crystal; system; functional; remark; result
gaseous P(OEt); name: ethoxophosphorus; PBE0-D3(BJ)//ωB97X-D3(BJ); not checked against measurements; "vertical ionization energy 8.20 eV; adiabatic ionization energy 7.81 eV; vertical electron affinity 0.47 eV; adiabatic electron affinity 0.62 eV; anion vertical detachment energy 0.73 eV"
gaseous AlMeI; name: iodo(methyl)aluminium; ωB97M-V//ωB97X-D3(BJ); not checked against measurements; "vertical ionization energy 7.46 eV; vertical electron affinity 1.32 eV; adiabatic electron affinity 1.87 eV; anion vertical detachment energy 2.20 eV"
gaseous SF5; name: sulfur pentafluoride; B2GP-PLYP-D3(BJ)//ωB97X-D3(BJ); not checked against measurements; "vertical ionization energy 11.63 eV; vertical electron affinity 2.38 eV; anion vertical detachment energy 5.30 eV"
gaseous Ge(CH2SiMe3)Cl3; name: trichloro(trimethylsilylmethyl)germane; ωB97M-V//ωB97X-D3(BJ); not checked against measurements; "vertical ionization energy 10.54 eV; adiabatic ionization energy 9.56 eV; adiabatic electron affinity 1.30 eV; anion vertical detachment energy 3.21 eV"
gaseous Sc(OH); name: hydroxoscandium; B2GP-PLYP-D3(BJ)//ωB97X-D3(BJ); "not checked against measurements; not a one-electron transition, so may not be a spectrum's first strong band"; vertical ionization energy 6.28 eV
gaseous ClCN; name: cyanogen chloride; PBE0-D3(BJ)//ωB97X-D3(BJ); -; "vertical ionization energy 12.27 eV; adiabatic ionization energy 12.04 eV"
gaseous GeMe(OH)2; name: dihydroxo(methyl)germanium; PBE0-D3(BJ)//ωB97X-D3(BJ); not checked against measurements; "vertical ionization energy 8.09 eV; adiabatic ionization energy 6.94 eV; vertical electron affinity 1.00 eV; adiabatic electron affinity 1.73 eV; anion vertical detachment energy 2.37 eV"
gaseous B(SH); name: (sulfanyl)boron; CCSD(T)//ωB97X-D3(BJ); not checked against measurements; "vertical ionization energy 9.32 eV; adiabatic ionization energy 9.20 eV; vertical electron affinity 0.10 eV; adiabatic electron affinity 0.39 eV; anion vertical detachment energy 0.51 eV"
gaseous pyrimidine; -; CCSD(T)//ωB97X-D3(BJ); -; vertical ionization energy 9.80 eV
gaseous V(NMe2)3; name: tris(dimethylamido)vanadium; PBE0-D3(BJ)//ωB97X-D3(BJ); not checked against measurements; "vertical ionization energy 6.47 eV; adiabatic ionization energy 5.89 eV; adiabatic electron affinity 0.57 eV; anion vertical detachment energy 1.19 eV"
gaseous ZnEtBr; name: bromo(ethyl)zinc; B2GP-PLYP-D3(BJ)//ωB97X-D3(BJ); -; vertical ionization energy 9.96 eV
gaseous Al(vinyl)3; name: trivinylaluminium; r²SCAN-D4//ωB97X-D3(BJ); not checked against measurements; "vertical ionization energy 9.15 eV; adiabatic ionization energy 8.53 eV; adiabatic electron affinity 0.50 eV; anion vertical detachment energy 1.08 eV"
gaseous Ir(CO)(PMe3); name: carbonyl(trimethylphosphine)iridium; B2GP-PLYP-D3(BJ)//ωB97X-D3(BJ); not checked against measurements; "vertical ionization energy 7.40 eV; anion vertical detachment energy 2.02 eV"
gaseous i-C3F7OCH3; name: heptafluoroisopropyl methyl ether; PBE0-D3(BJ)//ωB97X-D3(BJ); -; "vertical ionization energy 11.55 eV; adiabatic ionization energy 10.58 eV"
gaseous RhCp(CO)(py); name: carbonyl(cyclopentadienyl)(pyridine)rhodium; r²SCAN-D4//ωB97X-D3(BJ); not checked against measurements; "vertical ionization energy 6.14 eV; adiabatic ionization energy 6.01 eV; vertical electron affinity 0.20 eV; adiabatic electron affinity 0.55 eV; anion vertical detachment energy 0.61 eV"
gaseous MoSF; name: fluorosulfidomolybdenum; CCSD(T)//ωB97X-D3(BJ); "not checked against measurements; spin-contaminated"; "vertical ionization energy 8.73 eV; adiabatic ionization energy 8.47 eV"
gaseous TiCl2(NMe2); name: dichloro(dimethylamido)titanium; r²SCAN-D4//ωB97X-D3(BJ); not checked against measurements; "vertical ionization energy 7.46 eV; adiabatic ionization energy 7.37 eV; vertical electron affinity 0.64 eV; adiabatic electron affinity 0.99 eV; anion vertical detachment energy 1.34 eV"
gaseous MeCN; name: acetonitrile; r²SCAN-D4//ωB97X-D3(BJ); this method's mean absolute error is over its lab check's limit; vertical ionization energy 12.13 eV
gaseous PF5; name: phosphorus pentafluoride; CCSD(T)//ωB97X-D3(BJ); -; vertical ionization energy 15.70 eV
gaseous WF5(NCO); name: pentafluoro(isocyanato)tungsten; B2GP-PLYP-D3(BJ)//ωB97X-D3(BJ); not checked against measurements; "vertical ionization energy 12.47 eV; adiabatic ionization energy 11.43 eV; vertical electron affinity 2.77 eV; adiabatic electron affinity 3.21 eV; anion vertical detachment energy 3.69 eV"
gaseous RuF2(CO)4; name: tetracarbonyldifluororuthenium; B2GP-PLYP-D3(BJ)//ωB97X-D3(BJ); not checked against measurements; "vertical ionization energy 9.98 eV; adiabatic ionization energy 9.51 eV; vertical electron affinity 0.72 eV; adiabatic electron affinity (the anion is in loosely held pieces) 1.77 eV; anion vertical detachment energy (the anion is in loosely held pieces) 3.32 eV"
gaseous SiF3(OiPr); name: trifluoro(isopropoxy)silane; r²SCAN-D4//ωB97X-D3(BJ); not checked against measurements; "vertical ionization energy 10.98 eV; adiabatic ionization energy 10.10 eV"
gaseous BClBr2; name: dibromochloroborane; ωB97M-V//ωB97X-D3(BJ); -; "vertical ionization energy 10.76 eV; adiabatic ionization energy 10.43 eV"
gaseous MoH2F3; name: trifluorodihydridomolybdenum; PBE0-D3(BJ)//ωB97X-D3(BJ); not checked against measurements; "vertical ionization energy 9.75 eV; adiabatic ionization energy (the cation is rearranged) 8.76 eV; vertical electron affinity 0.89 eV; adiabatic electron affinity 2.09 eV; anion vertical detachment energy 3.45 eV"